compound & symmetry & case & functional & remark & result \\
\hline
alpha-quartz SiO2 & P3221 & F on O's site next to Zr on Si's site, charge -1, atom: Zr with 3 O at 1.96 to 2.01 Å and 1 F at 1.99 Å, part of the defect & PBEsol ΔSCF on r2SCAN geometries & such values missed their lab check, which had only other elements & Zr 3d core-level binding energy shift relative to substitutional Zr on the Si site in charge state 0 -1.59 eV \\
a-Ga2O3 & - & Ga atom (bonded to 4 O; 3.88 Å from the defect) at interstitial H (charge -1; as H on metal; nearest metals Ga at 1.6 Å, Ga at 2.0 Å, Ga at 2.7 Å, Ga at 2.8 Å and Ga at 3.2 Å) & r2SCAN & not checked against measurements; a learned potential made the glass; usually not the lowest form at this charge; without the cell's charged background, about 0.2 eV higher per unit of positive charge; with the core hole its sign may differ & initial-state Ga 1s core-level shift (CLS) from the mean Ga binding energy in the defect-free film 0.59 eV; initial-state gallium 1s core-electron binding energy minus that of the same atom without the defect 0.08 eV \\
clean GaN(10-10) & - & reaction B(C2H5)3(g) → B(C2H5)2* + C2H5* (dissociative adsorption; B(C2H5)2 goes to the N atom and C2H5 to the Ga atom) at two top atoms that surface each other across a trough (bare Ga and bare N), 1.32 nm² cell & transition-state theory on r2SCAN+rVV10 & this method missed its lab check on barriers & log10 of the rate coefficient in s⁻¹ for crossing the barrier out of the adsorbed state at 700 °C 10.4; log10 of the rate coefficient in s⁻¹ for crossing the barrier out of the adsorbed state at 900 °C 10.9; log10 of the rate coefficient in s⁻¹ for crossing the barrier out of the adsorbed state at 1100 °C 11.2 \\
paratellurite (tellurium(IV) oxide) & - & H interstitial defect & r2SCAN & - & d_min(H–O), q = +1 0.97 angstrom; d_min(H–O), q = -1 1.01 angstrom \\
NH2/H-terminated Si(100)-(2×1) (one of each per dimer, all NH2 on the same side of the dimer row) & - & reaction N-H* + AlMe2(OiPr) → N-AlMe(OiPr)* + CH4 (first ligand exchange), 1.18 nm² cell & HSE06-D3(BJ)//r2SCAN+rVV10 & r2SCAN+rVV10 missed its lab check on barriers & activation energy from the adsorbed state 1.17 eV; saddle-point energy relative to the reactant asymptote -0.47 eV; reverse barrier from the adsorbed products 1.17 eV \\
gaseous RuF2(CO)2 & - & name: dicarbonyldifluororuthenium & ωB97M-V//ωB97X-D3(BJ) & not checked against measurements & VDE of the anion 4.29 eV \\
melt-quenched amorphous InGaZnO4 (quench rate 270 K/ps) & - & Ga atom (bonded to 4 O; 3.14 Å from the defect) at interstitial H (charge -1; as H on metal; nearest metals Ga at 1.7 Å, In at 2.0 Å, In at 2.7 Å, Ga at 3.1 Å and Ga at 3.1 Å) & r2SCAN & not checked against measurements; a learned potential made the glass; usually not the lowest form at this charge; without the cell's charged background, about 0.2 eV higher per unit of positive charge; with the core hole its sign may differ & initial-state Ga 1s core-level shift (CLS) from the mean Ga binding energy in the defect-free film 0.16 eV; initial-state gallium 1s core-electron binding energy minus that of the same atom without the defect -0.07 eV \\
substitutional C on the Sn site in freestanding 1T-SnS2 monolayer & - & - & HSE06 & a further charge may be stable; a charge is only barely stable & favoured charge state q for EF in the middle of the gap 0.00 e; most positive stable charge state 2 e; stable charge state, min. -1 e \\